Simulation summary

A surface O atom (bonded to 3 La, and to Si of the adsorbate; 0.6 Å above the adsorbate-free surface's top heavy atom) beside intact adsorbed SiMe2(NMe2)2 on clean (0001) surface of hexagonal La<sub>2</sub>O<sub>3</sub> (coverage 0.83 × 10¹⁴ cm⁻²) was studied in PBEsol ΔSCF on r2SCAN+rVV10 geometries (remark: its lab check passed, but had no case like this; a little less sure, as it converged slowly), where its O 1s core ionization energy (relative to the vacuum level of the surface with no adsorbate, calibrated using one experimental peak) equals 534.61 eV.

Within PBEsol ΔSCF on r2SCAN+rVV10 geometries, an O atom (in O3Ru; bonded to Ru) of reacted RuO4 (split into O2Ru (on Ge and Si), O (on Si) and O (on Ge and Si)) on dimer-reconstructed Si<sub>0.5</sub>Ge<sub>0.5</sub>(100) bearing OH on Si and H on Ge in all dimers, in an alternating left-right pattern along the row (coverage 0.82 × 10¹⁴ cm⁻²) (remark: its lab check passed, but had no case like this; one random arrangement of the alloy; other products may be lower; less sure, as electrons probably drifted into a level that the hole pulls down) is found to have an O 1s core ionization energy (relative to the vacuum level of the surface with no adsorbate, calibrated using one experimental peak) of 534.87 eV.

A surface O atom (bonded to H and 2 Hf, and to Ta of the adsorbate; 2.4 Å below the adsorbate-free surface's top heavy atom) beside intact adsorbed TaF5 on amorphous HfO<sub>2</sub> with 6.7 OH groups/nm² (coverage 0.84 × 10¹⁴ cm⁻²) was studied in r2SCAN ΔSCF on r2SCAN+rVV10 geometries (remark: its lab check passed, but had no case like this; one small patch, and a learned potential made the glass), where its O 1s core ionization energy (relative to the vacuum level of the surface with no adsorbate, calibrated using one experimental peak) equals 536.95 eV, its O 1s binding energy shift relative to the substrate peak equals 2.61 eV, its O 1s BE shift from the substrate line (initial-state part only) equals 1.62 eV and its final-state (screening) contribution to the O 1s binding energy shift from the substrate line equals 0.99 eV.

A surface O atom (bonded to Si, and to W of the adsorbate; 0.1 Å above the adsorbate-free surface's top heavy atom) beside the adsorbed product of the step O-WF5* + AlMe3 → O-WMeF4* + AlMe2F (earlier: WF6 binds at O-H and loses F as HF) on α-cristobalite SiO<sub>2</sub>(101) surface with 4.9 single silanol groups per nm² (coverage 0.61 × 10¹⁴ cm⁻²) was studied in r2SCAN ΔSCF on r2SCAN+rVV10 geometries (remark: its lab check passed, but had no case like this; the product may have lower forms), where its O 1s core ionization energy (relative to the vacuum level of the surface with no adsorbate, calibrated using one experimental peak) equals 538.44 eV, its O 1s binding energy shift relative to the substrate peak equals 0.47 eV, its O 1s BE shift from the substrate line (initial-state part only) equals 1.23 eV and its final-state (screening) contribution to the O 1s binding energy shift from the substrate line equals -0.76 eV.